Computed values

Calculations on iron telluride (Fe2Te) in P-3m1, trigonal with HSE12s yield a magnetic moment per atom of 2.07 μB per atom.
With r2SCAN, we obtain for the (100) surface plane of barium iron rhodium phosphide (BaFeRhP2) in I-4m2, tetragonal (7.7 Å film) a magnetic moment per atom of 0.36 μB per atom.
With r2SCAN, we obtain for RhPd4Ni4 in I4/mmm a magnetic moment per atom of 0.68 μB per atom.
Calculations on the (0001) surface plane of intermetallic Fe4CoAl2 in R-3m, rhombohedral (5.8 Å film) with vdW-DF2 yield a magnetic moment per atom of 1.28 μB per atom.
With PBEsol, we obtain for the (100) surface plane of intermetallic CrPd8 in I4/mmm, tetragonal (8.2 Å film) (remark: not the ground state) a magnetic moment per atom of 0.29 μB per atom.
Calculations on a two-dimensional crystal of NpSeO5 in P21/m, monoclinic (2 layers) with HISS yield a magnetic moment per atom of 0.14 μB per atom.
With r2SCAN, we obtain for intermetallic Rh3Ag4 in I4/mmm, tetragonal a magnetic moment per atom of 0.09 μB per atom.
Calculations on Cd4FeOTe2Se2 in C2, monoclinic with HSE06 yield a magnetic moment per atom of 0.40 μB per atom.